Calculated properties

(110)-oriented NiF2 surface, reaction NiI* + F* → Ni vacancy + NiFI(g) at a top Ni atom (originally bonded to 5 F), 1.20 nm² cell by ωB97M-V//r²SCAN+rVV10 (remark: not checked against measurements) -> desorption energy of the etch product 5.33 eV
clean W(110) surface after addition of 7.1 F/nm², recoil ejection of W from the surface, kick along the outward normal to the W atom, which has 10 W-W and 2 W-F bonds to the surface and lies 1.55 Å below the highest atom, 0.85 nm² cell at 0 K, one trajectory after a recoil of 11.98 eV, the departing fragment being the kicked atoms with any ligands that hung on them, less any that have broken away by r²SCAN molecular dynamics -> magnetic moment within the departing fragment's atomic spheres (at 169.57 fs) 3.80 μB, magnetic moment within the departing fragment's atomic spheres (at 231.68 fs) 3.86 μB, magnetic moment within the departing fragment's atomic spheres (at 316.67 fs) 3.89 μB
gas-phase proton-transfer reaction Nb(NH2)3F2 + NH3 → Nb(NH2)4F + HF by ωB97M-V//ωB97X-D3(BJ) (remark: this method missed its lab check on transition metals' reaction enthalpies) -> reaction enthalpy at 298 K 102.6 kJ/mol, Gibbs energy of reaction at 100 °C and 1 bar 104.0 kJ/mol, Gibbs energy of reaction at 200 °C and 1 bar 104.3 kJ/mol, Gibbs energy of reaction at 300 °C and 1 bar 104.5 kJ/mol, Gibbs energy of reaction at 400 °C and 1 bar 104.6 kJ/mol
diffusion of Cu within the plane of the Σ3 (111)/[1-10] symmetric tilt GB of FCC Ir by PBEsol (remark: the same calculation in r2SCAN missed its lab check) -> activation energy including any defect formation (along [1-10]) 3.80 eV, activation energy including any defect formation (along [11-2]) 3.80 eV, activation energy in the easiest direction minus the bulk's -0.57 eV, activation energy in the easiest direction minus the bulk's, plus the segregation energy -0.79 eV